Computed values

According to DFT-HSE06, Zn-site vanadium in B4 ZnO (charge +2, spin 1/2, about Cs symmetry, nucleus: Zn with 4 O at 1.93 to 2.09 Å, 3.31 Å from the atom with the most spin, mean of 2 alike) (remark: the isotropic part lacks core polarization) has an isotropic hyperfine coupling constant of ⁶⁷Zn of 4.55 MHz and a ⁶⁷Zn anisotropic hyperfine constant b (A∥ = a + 2b) of 0.35 MHz. According to DD-PBE0 on HSE06 geometries, Sn on In's site next to Zn on Ga's site in InGaZnO4 (P2/m) (Ga and Zn ordered in rows, charge +1, spin 1/2, on the In site with 6 O at a mean 2.19 Å, about Cs symmetry, nucleus: Zn with 4 O at 1.97 Å, part of the defect, 2.52 Å from the atom with the most spin) (remark: the isotropic part lacks core polarization) has an isotropic hyperfine coupling constant of ⁶⁷Zn of -19.0 MHz and a ⁶⁷Zn anisotropic hyperfine constant b (A∥ = a + 2b) of 2.04 MHz.